DFT results

We ran r²SCAN on monoclinic MoMn$_2$P$_{12}$ [C2/c, #15] and found that its largest ω$_{LO}$ among the polar modes is 531 cm⁻¹.